Simulation summary

r2SCAN+rVV10 run on clean Mo(110) surface, MoCl5 adsorbed on a full inhibitor layer of isopropanol (bound by iPrOH → C3H7O* + ½ H2; 3.9 per nm²), lateral cell area: 1.54 nm² (remark: the inhibitors move aside, over an unknown barrier) finished: shortest distance from the molecule's Cl to the surface's Mo = 2.47 Å, shortest distance from the molecule's Mo to the surface's Mo = 2.57 Å, height of the precursor's Mo above the undisturbed layer's top heavy atom = -1.6 Å, net Bader charge of the adsorbed molecule = -2.33 e